Simulation summary

compound  space group  case  theory  remark  energy relative to the P3m1 order with 8% unlike pairs [meV/atom]
ordered MoS0.5SeTe0.5  P3m1, No. 156  P3m1 order with 4% unlike pairs  PET-OMAD-S (machine-learned potential)  doubtful: it includes the strain energy of another functional's geometry  3.391